## tetragonal Ba2Pd3ZnGa4 (space group P-4m2, tetragonal)
DFT-r2SCAN results
CIE 1976 lightness: 86
a*: -5
b* coordinate in CIELAB colour space: 11
CIELAB chroma: 12

## monoclinic Cs2Ac2US6 (space group C2/m, monoclinic)
r²SCAN+rVV10 results
conduction-band effective mass: 12.00 mₑ

## monoclinic SrLuAgS3 (space group C2/m, monoclinic)
DFT-r2SCAN results
lutetium electric field gradient (Vzz): 2.91 ×10²¹ V/m²
Lu quadrupolar asymmetry parameter ηQ: 0.94
Lu quadrupolar coupling constant CQ (absolute value): 246 MHz
frequency of the uppermost Lu NQR line: 47.7 MHz

## orthorhombic MgScHfS4 (space group Imma, orthorhombic)
DFT-r2SCAN results
average net Bader charge per Mg atom: 1.67 e
average net Bader charge per Sc atom: 1.83 e
average net Bader charge per Hf atom: 2.11 e
average net Bader charge per S atom: -1.40 e

## orthorhombic BaLa2NbN4 (space group Cmcm, orthorhombic)
DFT-r2SCAN results
shear modulus: 41.0 GPa
E-modulus: 109 GPa
Poisson ratio: 0.32
density ρ: 6.24 g/cm3
bulk modulus under hydrostatic loading: 103 GPa
universal anisotropy: 0.57

## Cu5SeS2 (space group I4/mmm)
r²SCAN+rVV10 results
formation energy from the elements: -0.08 eV per atom

## triclinic C6H7ClN2O2 (space group P-1, triclinic)
r²SCAN+rVV10 results
computed direct band gap: 2.82 eV

## orthorhombic YPt4Ga (space group Cmcm, orthorhombic)
DFT-r2SCAN results
width of the photon-energy range with hyperbolic dispersion: 0.00 eV
mean imaginary dielectric constant ε₂ due to interband transitions at wavelengths of 800 to 2500 nm: 46

## trigonal AcRhTcO6 (space group P312, trigonal)
DFT-HSE06 results
computed direct band gap: 1.26 eV

## monoclinic NiSbP (space group P2_1/c, monoclinic)
DFT-r2SCAN results
ratio of absorption cross-section to particle volume for a small sphere suspended in water at wavelengths of 400 to 700 nm: 9.4 μm²/μm³
ratio of absorption cross-section to particle volume for a small sphere suspended in water at wavelengths of 700 to 1350 nm: 3.3 μm²/μm³

## Ti3Nb3Si4 (space group Amm2)
DFT-r2SCAN results
electron occupation of the 3d subshell per titanium atom: 2.9
centre of gravity of the occupied Ti 3d states with respect to the Fermi energy: -1.63 eV
electron occupation of the 4d subshell per niobium atom: 4.5
centre of gravity of the occupied Nb 4d states with respect to the Fermi energy: -2.43 eV
electron occupation of the 3p subshell per silicon atom: 2.9
centre of gravity of the occupied Si 3p states with respect to the Fermi energy: -3.66 eV

## tetragonal Sr2Ag7Ga (space group P-4m2, tetragonal)
DFT-r2SCAN results
cell volume per atom: 23.0 Å^3/atom

## orthorhombic Li7CuSi2 (space group Pnma, orthorhombic)
DFT-r2SCAN results
compression modulus: 38 GPa

## BaCuPu2N4 (space group Cmcm)
DFT-r2SCAN results
DOS(EF): 0.18 per eV per atom

## tetragonal Hf3Mn2Zn (space group P4/mmm, tetragonal)
r²SCAN + spin-orbit coupling results
m_orb(Mn) for M ∥ c: -0.032 μB
orbital moment μL of Mn for spins parallel to the a axis: -0.043 μB

## Sr5Mg18Si13 (space group P-62m)
DFT-r2SCAN results
N_4d(EF) of Sr in states/(eV·Sr atom): 0.086
N_3p(EF) of Si in states/(eV·Si atom): 0.061